Computed values

the gas-phase dissociative electron attachment e⁻ + GeF4(py) → GeF4⁻ + pyridine (py: pyridine) was studied in B2GP-PLYP-D3(BJ)//ωB97X-D3(BJ) (remark: not checked against measurements), where its thermochemical threshold energy at 0 K equals -0.55 eV.